Simulation summary

| compound | symmetry | system | experimental value | theory | remark | result |
|---|---|---|---|---|---|---|
| CBrN | #160 | - | - | PBEsol+D3 | - | mean electron effective mass 1.10 electron masses |
| MgHgZnCdS4 | Cm | - | - | HSE06 | - | formation energy -0.85 eV per atom |
| TiMn2S6 | #12 | - | - | r²SCAN+rVV10 | - | volume 18.9 Å³ per atom |
| Mg3P2 | #12 | - | - | HSE06 | - | mean electron effective mass 0.39 electron masses |
| Na2ZnBr4 | #65 | - | - | BEEF-vdW | - | formation energy -1.42 eV per atom |
| Ba3PbO4 | Cmmm | - | - | HSE06 | - | mean electron effective mass 0.56 electron masses |
| HgZn4S2Se3 | #160 | - | - | r2SCAN | - | hole mass (harmonic mean over directions) 0.336 m_e |
| Ti3Ag3Pd2 | #166 | - | - | PBEsol+SOC | - | net magnetic moment 0.08 μB per atom |
| Rb3NiO2 | P42/mnm | +2.25% uniaxial strain along [110], other dimensions held | - | PBEsol | - | net magnetic moment 0.17 μB per atom |
| TiP2O6F2 | #147 | at 1 GPa | - | SevenNet-0+D3(BJ) (machine-learned potential) | - | volume 12.7 Å³ per atom |
| URh2Ge2 | #139 | - | - | PBEsol+SOC | - | density of states within about 0.4 eV of the Fermi level 1.372 states/eV per atom; largest spin moment on one atom 1.586 μB; largest orbital moment on one atom, in size 2.647 μB |
| CO2 | #60 | at 8 GPa | - | HSE06+D3 | - | longest distance from O to its first shell of neighbours 1.158 Å; change in volume -30.78 % |
| Mg6MnO8 | #225 | - | - | r2SCAN | - | net magnetic moment 0.20 μB per atom |
| FePt | #38 | - | FePt (P4/mmm): band gap 0 eV (metallic, no gap) | optPBE-vdW | - | calculated band gap 0.00 eV |
| Zr3Rh2Ga4 | #174 | at 16 GPa | - | r²SCAN+SOC | - | density of states within about 0.2 eV of the Fermi level 0.266 states/eV per atom |
| GdAgS2 | #109 | - | - | r2SCAN | without LO-TO splitting | highest zone-center phonon frequency 286 cm⁻¹ |
| AlW5 | #12 | - | - | HSE12s | - | calculated band gap 0.00 eV |
| Au2Ni2V2O11 | #12 | - | - | PBE+U | - | lattice constant a 14.66 Å; lattice constant b 3.388 Å; lattice constant c 10.49 Å; β of the conventional cell 125.1 ° |
| Mg4Pd3In | #123 | -1.2% uniaxial strain along [001] | - | PET-MAD-S 1.6 (machine-learned potential) | - | volume 17.0 Å³ per atom |
| OsGaO4 | #14 | +1% biaxial strain in the (100) plane | - | PET-MAD-S 1.6 (machine-learned potential) | - | energy relative to the unstrained cell 2.862 meV/atom; mean in-plane stress, positive in tension 4.264 GPa |
| Rb3CoH6 | #225 | - | - | PBEsol | - | bulk modulus 26 GPa |
| W2Cu5Pt7Ni2 | #121 | - | - | r2SCAN | - | formation energy -0.07 eV per atom |
| Mn3Co2PtNi2 | #42 | - | - | PBEsol | doubtful | density of states within about 0.4 eV of the Fermi level 1.169 states/eV per atom; largest spin moment on one atom 2.797 μB |
| RbKPb2As2 | #156 | - | - | PBEsol | without LO-TO splitting | highest zone-center phonon frequency 183 cm⁻¹ |